r2SCAN predicts that a Ga atom (bonded to 4 O; to 5 O without the defect; 2.32 Å from the defect) at an O vacancy (charge +2; the missing O was bonded to 3 In and 1 Ga; nearest metals In at 2.2 Å, In at 2.3 Å, Ga at 2.3 Å, In at 2.7 Å and In at 3.4 Å) in amorphous InGaZnO4 (cooled at 270 K/ps) (remark: not checked against measurements; a learned potential made the glass; the structure isn't a minimum in HSE06; without the cell's charged background, about 0.2 eV higher per unit of positive charge; with the core hole its sign may differ) has an initial-state Ga 1s core-level binding energy shift relative to the Ga average in the defect-free film of 0.56 eV and a Ga 1s binding energy shift in the initial-state approximation, relative to the same atom without the defect of 0.58 eV.

r²SCAN ΔSCF on r²SCAN+rVV10 geometries predicts that a C atom (in C10H31N5Ta; bonded to 3 H and N; one of 10 alike) of reacted Ta(NMe2)5 (turned into C10H31N5Ta (with H from the slab, on Hf and O)) on hydroxylated (1̄11) surface of monoclinic HfO₂ with 2.3 terminal and 2.3 bridging OH groups per nm² (coverage 0.76 per nm²) (remark: not checked against measurements; other products may be lower) has a core-level C 1s binding-energy shift (relative to C bonded to 3 H and N in gaseous Ta(NMe2)5) of -0.61 eV, an initial-state part of the C 1s shift (relative to C bonded to 3 H and N in gaseous Ta(NMe2)5) of 0.59 eV and a final-state (screening) part of the C 1s shift (relative to C bonded to 3 H and N in gaseous Ta(NMe2)5) of -1.20 eV.

ωB97M-V/SMD//B3LYP-D4 gives H₂F₃⁻ attack on a Si(OSiH₃)F₂-OSiH₃ cluster representing SiO₂ with Si–O bond rupture in aqueous medium (3 further explicit waters, etchant at 1 mol/L, associative path) (remark: this method missed its lab check) a Gibbs energy change ΔG for forming the prereaction complex from the separated reactants at 25 °C of 18.1 kJ mol⁻¹, a Gibbs free energy difference ΔG at 25 °C of transition state 1 (Si-F formation accompanied by H transfer) with respect to the sum of the isolated reactants of 32.3 kJ mol⁻¹, a ΔG(INT1, adduct) at 25 °C relative to separated reactants of 3.5 kJ mol⁻¹, a ΔG(TS2) vs. separated reactants (Si–F formation, 2 H transfers, 25 °C) of 24.9 kJ mol⁻¹, a Gibbs free energy of the second intermediate (adduct) relative to the separated reactants at 25 °C of -3.0 kJ mol⁻¹ and a Gibbs energy ΔG at 25 °C of the third intermediate (an adduct) referenced to infinitely separated reactants of -1.8 kJ mol⁻¹.

transition-state theory with Eckart tunneling on ωB97M-V//ωB97X-D3(BJ) gives the gas-phase activation of CH₄ by Rh(acac)(CO) to give the oxidative-addition product RhH(acac)(CH₃)(CO) (acac: acetylacetonate) (remark: this method missed its lab check on rates; overstated, as the saddle lies below the reactants; may be far slower at low pressure) a log₁₀ of the rate coefficient in cm³ molecule⁻¹ s⁻¹ at 100 °C in the high-pressure limit of -11.2, a log₁₀ of the rate coefficient in cm³ molecule⁻¹ s⁻¹ at 200 °C in the high-pressure limit of -11.5, a log₁₀ of the rate coefficient in cm³ molecule⁻¹ s⁻¹ at 300 °C in the high-pressure limit of -11.7 and a log₁₀ of the rate coefficient in cm³ molecule⁻¹ s⁻¹ at 400 °C in the high-pressure limit of -11.9.